DFT results

Formula  Space group  Functional  Magnetization M [Bohr magnetons per atom]
NbNi3  Pm-3m  PBEsol  0.11